Computed values

| Compound | Symmetry | Case | Functional | Remark | Result |
|---|---|---|---|---|---|
| NbAl₃ | I4/mmm, No. 139 | D0₂₂, (010)[100] shear, other stress components relaxed | DFT (r2SCAN) | - | distance between the Al-Al neighbours that the load stretches most (at 0% shear strain) 2.710 Å; distance between the Al-Al neighbours that the load stretches most (at 1.4% shear strain) 2.729 Å; distance between the Al-Al neighbours that the load stretches most (at 3.5% shear strain) 2.760 Å; distance between the Al-Al neighbours that the load stretches most (at 7% shear strain) 2.815 Å; distance between the Al-Al neighbours that the load stretches most (at 10.5% shear strain) 2.874 Å; distance between the Al-Al neighbours that the load stretches most (at 14% shear strain) 2.938 Å |
| PtAl₂ | Fm3̄m, No. 225 | fluorite structure, (110)[11̄0] shear, other stress components relaxed | DFT (r2SCAN) | past the first instability in r2SCAN | distance between the Al-Al neighbours that the load stretches most (at 35% shear strain) 3.575 Å; distance between the Al-Al neighbours that the load stretches most (at 38.5% shear strain) 3.635 Å; distance between the Al-Al neighbours that the load stretches most (at 42% shear strain) 3.688 Å; distance between the Al-Al neighbours that the load stretches most (at 42.9% shear strain) 3.693 Å |